At the r2SCAN level, L21 MnCo2As shows a logarithmic derivative of the magnetic moment with respect to volume of 0.17 and a B of 196 GPa. According to r2SCAN+rVV10, Ce3TiSb5 (P63/mcm) has a logarithmic derivative of the magnetic moment with respect to volume of 0.95 and a B of 64.3 GPa. According to r2SCAN, monoclinic CrZr2Se4 (C2/m) has a logarithmic derivative of the magnetic moment with respect to volume of 0.57 and a B of 57.5 GPa. At the r2SCAN level, Cr3Al8 (C2/m) shows a logarithmic derivative of the magnetic moment with respect to volume of 1.30 and a B of 97.0 GPa. According to r2SCAN+rVV10, tetragonal SrMnGaP (P4/nmm) has a logarithmic derivative of the magnetic moment with respect to volume of 0.56 and a B of 50.8 GPa. According to r2SCAN, orthorhombic TiNiRhPt (Pmmm) has a logarithmic derivative of the magnetic moment with respect to volume of 1.66 and a B of 238 GPa. At the r2SCAN level, rhombohedral La2Ni16Cu (R3m) shows a logarithmic derivative of the magnetic moment with respect to volume of 1.24 and a B of 155 GPa. According to r2SCAN, hexagonal Nb2Cu3Al (P63/mmc) has a logarithmic derivative of the magnetic moment with respect to volume of 0.20 and a B of 174 GPa. According to r2SCAN, tetragonal Ti2CuBi3 (P-4m2) has a logarithmic derivative of the magnetic moment with respect to volume of 3.32 and a B of 84.8 GPa. According to r2SCAN, tetragonal Y12Fe2In3 (I4/mmm) has a logarithmic derivative of the magnetic moment with respect to volume of 1.20 and a B of 49.8 GPa. According to r2SCAN+rVV10, CrSnSe3 (P21/m) has a logarithmic derivative of the magnetic moment with respect to volume of 0.34 and a B of 34.0 GPa. At the r2SCAN level, tetragonal SrMnCuAs2 (I-4m2) shows a logarithmic derivative of the magnetic moment with respect to volume of 0.28 and a B of 58.3 GPa.